Simulation summary

FePd3 (I4/mmm); DFT-PBEsol; net spin moment: 1.00 Bohr magnetons per atom [measured: FePd3 (Cu3Au type, Pm-3m): saturation moment per atom = 1.06 μB (300 K)]
FeLaSe₃ (Pnma, no. 62), ↑↓↑↓ spin stacking of (110) planes; DFT-r2SCAN; net spin moment: 0.00 Bohr magnetons per atom
SnCuBaF₆ (C2, no. 5); MS2; net spin moment: 0.11 Bohr magnetons per atom
ZrTaNi2Si4 (P4mm); DFT (LDA); net spin moment: 0.00 Bohr magnetons per atom
PbCoGdSi₂ (Aem2, no. 39), under an applied pressure of 10 GPa; BEEF-vdW; net spin moment: 1.37 Bohr magnetons per atom
MgV2O5 (Cmcm), +3.38% shear strain between [001] and [100]; LAK; net spin moment: 0.25 Bohr magnetons per atom
ordered Hf₀.₅Zr₀.₅VSeTe₃ (Pm, no. 6); r²SCAN+rVV10; net spin moment: 0.25 Bohr magnetons per atom
Ni₄Co₂Fe₆Mn₃ (P1̄, no. 2); DFT-PBEsol (remark: doubtful); net spin moment: 0.70 Bohr magnetons per atom
VTi₃S₃Se₅ (P3m1, no. 156), +3% [11̄00] uniaxial strain, lateral dimensions fixed; HSE06+D3(BJ); net spin moment: 0.09 Bohr magnetons per atom
Li₄CoY₅ (P4/mmm, no. 123); DFT-r2SCAN; net spin moment: 0.15 Bohr magnetons per atom
NpLi₄O₅ (I4/m, no. 87); PBEsol+SOC; net spin moment: 0.08 Bohr magnetons per atom
ordered FeIr₂In₀.₇₅Ga₀.₂₅ (Pm3̄m, no. 221); DFT-r2SCAN; net spin moment: 1.12 Bohr magnetons per atom
Co7Pt (Fmm2), on the lattice of Ru7Pt; LAK; net spin moment: 1.74 Bohr magnetons per atom
Nb₃TiS₄Se₄ (P3m1, no. 156), under an applied pressure of 6 GPa; HISS (remark: doubtful: the cells may be in different spin or electronic states, so their differences needn't come from the stated change); net spin moment: 0.08 Bohr magnetons per atom
VTaSSe₃ (P3m1, no. 156); DFT (LDA); net spin moment: 0.00 Bohr magnetons per atom
CoScBaO₆ (P312, no. 149); PBEsol+SOC; net spin moment: 0.44 Bohr magnetons per atom